Formula  Symmetry  System  Method  Remark  ΔEf [eV]
Pt4NiCu11  Fmmm  neutral Pt-on-Cu antisite (site 5 of 5), 32-atom cell, from the pure elements  HSE06  doubtful: it includes the strain energy of another functional's geometry  0.20
Ag2 Au7  P-31m  neutral Ar at an interstitial site, Au-rich case, periodic cell with 27 atoms  HSE06  doubtful: it includes the strain energy of another functional's geometry  8.77